Computed values

KBa4Sb3O (I4/mcm), -2.25% (010) biaxial strain | DFT-PBE | theoretical band gap: 1.01 eV
ZrMoN2 (P-3m1) | r2SCAN+rVV10 | DOS near EF (about ±0.2 eV): 0.302 states/eV per atom | mean Fermi speed: 3.679 10⁵ m/s
AgHV2O6 (R3) | DFT-PBEsol | directional harmonic mean hole mass ⟨1/mh*⟩⁻¹: 1.657 m_0
TeMoO6 (P4/mbm) | DFT-PBEsol | volume per atom: 12.9 Å³/atom
CdZn5Se6 (Amm2) | SevenNet-0+D3(BJ) (machine-learned potential) | volume per atom: 25.5 Å³/atom
BeGeAs2 (R3m) | revTPSS | DOS near EF (about ±0.2 eV): 0.047 states/eV per atom
GdErV2O8 (I-4m2), [110], [001] shear strain component = +3.6% | DFT-PBE (remark: doubtful: the cells may be in different spin or electronic states, so their differences needn't come from the stated change) | energy relative to the unstrained structure: -31.67 meV/atom
CSi5 (C2/m) | DFT-PBEsol | average distance from the C site to its 4 nearest neighbors: 1.980 Å
Cs2PdI2F4 (C2/m), -1% uniaxial strain along [010] | DFT-PBE (remark: doubtful: the cell may not be fully relaxed) | mean lateral strain ε_lat: 0.316 %
Ga3Ge (Pm-3m) | PET-OMat-S (machine-learned potential) | volume per atom: 19.1 Å³/atom
TiTa2NbO8 (Immm), +3% [100] uniaxial strain | PET-OMat-S (machine-learned potential) | volume per atom: 12.0 Å³/atom
InGaSSe (P-6m2), -1.5% biaxial strain in the (0001) plane | PET-OMAD-S+D3(BJ) (machine-learned potential) | lowest zone-centre optic mode frequency (negative when imaginary): 24.07 cm^-1
cubic PbHfO3 (Pm-3m) | DFT-PBE (remark: doubtful) | directional harmonic mean hole mass ⟨1/mh*⟩⁻¹: 1.633 m_0
ordered InSe0.75S0.25 (P3m1) | PET-MAD-S 1.6+D3(BJ) (machine-learned potential) | volume per atom: 28.6 Å³/atom
Hf2TiC3 (P-3m1), +1.5% (0001) biaxial strain | PET-OMAD-S (machine-learned potential) | volume per atom: 11.7 Å³/atom
ordered Rb0.5K0.5Br0.5I0.5 (P4/mmm), +3.6% (001) biaxial strain | revPBE+D3 | conduction-band effective mass: 0.41 m_0